Y4ZnN3 (P63/mmc); r2SCAN; L* (CIELAB colour): 54; redness (a*): 1; color parameter b*: -7; C*: 7
tetragonal VMo$_2$Al (P4$_2$/mmc); r2SCAN; unscreened Drude plasma energy: 2.72 eV; lowest bare plasma energy over all polarisations: 2.49 eV; energy of the lowest-lying plasmon: 20.95 eV; total solar absorptance of an opaque surface: 38 %; T$_{vis}$ of a 10 nm film: 14 %; energy width ΔE of the hyperbolic window: 0.00 eV
trigonal Ti$_{10}$AuSn$_6$ (P$\bar{3}$1m); r2SCAN; electronic DOS at the Fermi energy: 0.55 per eV per atom
Th4SiPTe2 (P2/m, #10); r²SCAN+rVV10; electronic DOS at the Fermi energy: 0.66 per eV per atom
monoclinic LaSc$_2$Co (C2/m); r2SCAN; nearest-neighbour Sc–Co distance: 2.61 Å; nearest-neighbour La–Co distance: 2.86 Å
hexagonal NaPt$_3$B (P6/mmm); r2SCAN; interband imaginary permittivity ε″ at 0.5 eV: 43; interband imaginary permittivity ε″ at 0.75 eV: 48; interband imaginary permittivity ε″ at 1 eV: 33; interband imaginary permittivity ε″ at 1.25 eV: 24; interband imaginary permittivity ε″ at 1.5 eV: 27; interband imaginary permittivity ε″ at 2 eV: 16
CaAgO2 (Cmmm); HSE06; theoretical electronic band gap: 0.0 eV
tetragonal Rb$_3$SeF$_7$ (P4/mbm); r2SCAN; elastic tensor component C$_{11}$: 32.8 GPa; elastic tensor component C$_{12}$: 25.7 GPa; elastic tensor component C$_{13}$: 21.6 GPa; elastic tensor component C$_{33}$: 51.2 GPa; elastic tensor component C$_{44}$: 20.4 GPa; elastic tensor component C$_{66}$: 16.5 GPa
orthorhombic Bi$_{24}$V$_2$O$_{41}$ (P222); r2SCAN; band-gap shift per unit pressure: -51.2 meV/GPa; theoretical bandgap volume deformation potential α$_V$: 2.89 eV; modulus of hydrostatic compression: 56.5 GPa
RbUZrTe5 (Pmma); r²SCAN+rVV10; maximum sphere-projected spin moment: 2.31 μ_B
orthorhombic Y$_4$N$_3$F (Cmmm); r2SCAN; C$_{abs}$/V of a small sphere in water (400–700 nm): 36 μm²/μm³; C$_{abs}$/V of a small sphere in water (700–1350 nm): 12 μm²/μm³
C7H8N2O (C2/c); r²SCAN+rVV10; heat of formation: -0.2 eV/atom
monoclinic CsCuTeBr$_6$ (C2); HSE06; theoretical smallest direct gap: 2.26 eV; theoretical band gap in the presence of spin-orbit coupling: 1.95 eV; theoretical smallest same-k valence-to-conduction gap with SOC: 2.00 eV
orthorhombic Y$_3$Ir$_8$B$_6$ (Fmmm); r2SCAN; elastic tensor component C$_{11}$: 479 GPa; elastic tensor component C$_{12}$: 121 GPa; elastic tensor component C$_{13}$: 144 GPa; elastic tensor component C$_{22}$: 381 GPa; elastic tensor component C$_{23}$: 174 GPa; elastic tensor component C$_{33}$: 426 GPa
trigonal NaPtNpO$_6$ (P$\bar{3}$1c); r²SCAN with spin–orbit coupling; spin splitting of the valence band: 0.00 meV; valence-band spin-splitting coefficient α: 0.00 eV Å; energy separation of the spin-split conduction bands: 0.00 meV; spin-splitting parameter α of the conduction band: 0.00 eV Å
orthorhombic CaLaNi$_{10}$ (Pmmm); r2SCAN; NN Ni–Ni separation: 2.40 Å; nearest-neighbour Ca–Ni distance: 2.81 Å; nearest-neighbour La–Ni distance: 2.85 Å
CsAg2CrCl8 (P-1); r²SCAN+U+rVV10; volume: 27 A^3/atom
monoclinic Mg$_2$Nb$_2$VO$_8$ (C2/c); HSE06; largest magnitude of the magnetisation integrated over one V-centred atomic sphere: 2.18 μ_B
hexagonal HfZrGeC (P$\bar{6}$m2); r2SCAN; theoretical electronic band gap: 0.0 eV
rhombohedral Pt$_2$AuB (R$\bar{3}$m); r2SCAN; nearest-neighbour Pt–B distance: 2.17 Å; nearest-neighbour Pt–Au distance: 2.80 Å
orthorhombic ZnGa$_3$Al$_4$ (Imm2); r2SCAN; plasma energy: 8.46 eV; v$_F$,rms: 12.3 ×10⁵ m/s; product of resistivity and mean free path: 9.02 ×10⁻¹⁶ Ω m²; minimum unscreened plasma frequency: 7.91 eV; plasma frequency along the direction where it is highest: 8.78 eV; ρλ product along the best axis: 8.22 ×10⁻¹⁶ Ω m²
orthorhombic Ca$_6$Ga$_2$Ge (Immm); r2SCAN; heat of formation: -0.4 eV/atom
tetragonal MnAu$_8$ (I4/mmm); r2SCAN; heat of formation: -0.1 eV/atom
IrIn2Ga (I41/amd), 193Ir Mössbauer spectrum; r2SCAN; δ(Ir) relative to metallic Ir: 0.21 mm/s
MnZr4(PO4)6 (R-3); r²SCAN+U; elastic tensor component C$_{15}$: -1.4 GPa
C12H18AgN5O3S (Pmn21); r²SCAN with spin–orbit coupling; spin splitting of the valence band: 0.00 meV; energy separation of the spin-split conduction bands: 0.00 meV
EuZnGeS4 (Fddd); r2SCAN; nearest-neighbour Ge–S distance: 2.18 Å; nearest-neighbour Zn–S distance: 2.30 Å; nearest-neighbour Eu–S distance: 3.01 Å
monoclinic Sr$_2$CrAmO$_6$ (P2$_1$/c); r²SCAN+U; volume: 13 A^3/atom
monoclinic BaPbBe$_2$F$_8$ (C2/m); r²SCAN shifted to the HSE06 gap with spin–orbit coupling; n$_∞$: 1.53; electronic contribution to the dielectric constant: 2.33; optical constant n at 589 nm: 1.54; birefringence Δn at long wavelengths: 0.029; Δn(589 nm): 0.029; Abbe number: 54
O3-NaCoO2 (R-3m); HSE06; theoretical smallest direct gap: 4.21 eV; theoretical band gap in the presence of spin-orbit coupling: 4.08 eV
tetragonal CaLaN (P4/nmm); r²SCAN+rVV10; net magnetization: 0.057 T; spin polarization ratio at the Fermi level: -16 %
trigonal Cd(OH)$_2$ (P$\bar{3}$m1); r²SCAN+rVV10 shifted to the HSE06 gap; threshold energy for direct absorption of 1 per micrometer: 4.00 eV; theoretical absorption onset relative to the band gap: 0.57 eV; threshold energy for direct absorption of 10 per micrometer: 4.85 eV; α$_{direct}$ at λ = 589 nm: 0.00 per μm; limiting efficiency of a 0.5-micrometre-thick solar cell based on the direct absorption spectrum: 0.0 %